DFT results

r2SCAN+rVV10 run on orthorhombic K2NaAlAs2 [#72] finished: theoretical E_gap = 1.68 eV
HSE06 with spin-orbit coupling run on orthorhombic Tl2GeI4 [#18] finished: theoretical E_gap = 2.46 eV
HSE run on tetragonal Cs2AlBrF4 [#123] finished: theoretical E_gap = 5.61 eV
HSE run on orthorhombic Sr3Al2N4 [#52] finished: theoretical E_gap = 3.01 eV